Task: estimate the DD-r2SCANH with spin-orbit coupling result for ScHI2 (R3m).
Answer: DD-r2SCANH minimum direct gap minus fundamental gap 0.29 eV

Task: estimate the r2SCAN result for AgAuPb3Bi (C2).
Answer: theoretical density 11.92 g/cm3, ΔE vs. competing phases 33 meV atom⁻¹, cohesive energy 2.85 eV atom⁻¹ and D(E_F) 0.42 per eV per atom

Task: estimate the PBEsol, Reuss's bound at 300 K result for Ho2TcIn (Fm-3m).
Answer: PBEsol Reuss bulk modulus K_R at 300 K 93.2 GPa

Task: estimate the r2SCAN result for LiCaB (Pnma).
Answer: net magnetization 0.00 μ_B/atom